First-principles data

- Ni2FeSe4 (C2/m): r2SCAN ⟨q_Bader⟩(Ni) 0.58 e, ⟨q_Bader⟩(Fe) 1.01 e, ⟨q_Bader⟩(Se) -0.54 e
- Cs2SrTiCl6 (Fm-3m, No. 225): r2SCAN+U+rVV10 electron density-of-states effective mass 2.2 m_e, conduction band effective density of states N_c at 300 K 7.9e+19 cm⁻³, energy difference from the first conduction band to the next with the same spin 0.70 eV, effective hole mass 14 m_e, density of states effective mass of holes 9.1 m_e, effective valence band density of states (300 K) 6.9e+20 cm⁻³
- FrPtP (P21/c, No. 14): r2SCAN+rVV10 unscreened plasma frequency 1.14 eV, r.m.s. Fermi speed 2.95 ×10⁵ m/s, product of resistivity and mean free path 125 ×10⁻¹⁶ Ω m², lowest plasma frequency ω_p 0.45 eV, largest principal plasma frequency 1.55 eV, resistivity scaling figure of merit ρλ for the best axis 74.3 ×10⁻¹⁶ Ω m²
- Sc3Mg12Zr (P4/mmm): r2SCAN ⟨q_Bader⟩(Sc) 0.91 e, ⟨q_Bader⟩(Mg) 0.11 e, ⟨q_Bader⟩(Zr) -4.09 e
- PdGaSn (F-43m, No. 216): r2SCAN ε″ (interband, 3 eV) 8.6, ε″ (interband, 5 eV) 5.1
- C20H16Cl2N4O8Pt (P-1, No. 2): r2SCAN+rVV10 electric field gradient V_zz at Cl 0.62 ×10²¹ V/m², asymmetry parameter of the electric field gradient at Cl 0.59, magnitude of e²qQ/h at the Cl site 1.23 MHz, highest ν_NQR(Cl) 0.647 MHz
- C6H11I3N2 (P-1, No. 2): r2SCAN+rVV10 formation enthalpy -0.15 eV per atom
- Hf3VZn8 (R3m): r2SCAN avg. Bader vol. (Hf) 16.3 Å^3, avg. Bader vol. (V) 14.5 Å^3, avg. Bader vol. (Zn) 15.5 Å^3